At the HSE06 level, O_i near the o-HfO2(100)/a-SiO2 interface (site in a-SiO2 at 6.2 Å from interface no. 2, coordinated by 2 Si in the 0 state and by 2 Si in the -2 state) (remark: one site in one model; the defect moves or rebonds away from this site; its depth differs with its charge; this method missed its lab check) shows an isotropic HFCC (17O) of the atom with the largest spin population, charge state -1 of -45.9 MHz.
According to HSE06, interstitial O near the interface of amorphous HfO2 on amorphous In3GaZn2O8 (5.8 Å into the amorphous In3GaZn2O8 from interface 2, bonded to 1 O at charge +2, bonded to 1 Ga + 2 In + 1 Zn at charge -2) (remark: one site in one model; the defect moves or rebonds away from this site; this method missed its lab check) has an isotropic HFCC (17O) of the atom with the largest spin population, charge state +1 of -52.3 MHz.
According to HSE06, a Ga vacancy with added H near the interface of amorphous HfO2 on amorphous InGa3Zn2O8 (3.0 Å into the amorphous InGa3Zn2O8 from interface 1) (remark: one site in one model; the passivant doesn't stay bonded at the defect; the defect moves or rebonds away from this site; this method missed its lab check) has an isotropic HFCC (17O) of the atom with the largest spin population, charge state +3 of -43.0 MHz.
According to HSE06, an In vacancy with added 3 H near the interface of amorphous Al2O3 on bixbyite In2O3(001) (3.7 Å into the bixbyite In2O3 from interface 1) (remark: one site in one model; this method missed its lab check) has an isotropic HFCC (17O) of the atom with the largest spin population, charge state +1 of -48.5 MHz.
According to HSE06, interstitial O atom in the vicinity of the a-SiO2/a-InGaZnO4 interface (1.7 Å into the amorphous InGaZnO4 from interface 2, bonded to 1 O at charge +2, bonded to 1 Ga + 1 In + 1 Zn at charge -2) (remark: one site in one model; this method missed its lab check) has an isotropic HFCC (17O) of the atom with the largest spin population, charge state -1 of -39.3 MHz.
According to HSE06, V_In with added H near the a-Al2O3/a-In3GaZn2O8 interface (at a depth of 2.3 Å in amorphous In3GaZn2O8 from interface 1) (remark: one site in one model; this method missed its lab check) has an isotropic HFCC (17O) of the atom with the largest spin population, charge state -1 of -86.7 MHz.
According to HSE06, a Zn vacancy with added H near the interface of amorphous HfO2 on amorphous InGaZn4O7 (at a depth of 2.2 Å in amorphous InGaZn4O7 from interface 1) (remark: one site in one model; the passivant doesn't stay bonded at the defect; the defect moves or rebonds away from this site; this method missed its lab check) has an isotropic HFCC (17O) of the atom with the largest spin population, charge state +2 of -52.6 MHz.
According to HSE06, Zn on Al's site near the interface of amorphous Al2O3 on amorphous InGaZn4O7 (0.9 Å into the amorphous Al2O3 from interface 1, at a site bonded to 4 O) (remark: one site in one model; this method missed its lab check) has an isotropic HFCC (17O) of the atom with the largest spin population, charge state 0 of -57.4 MHz.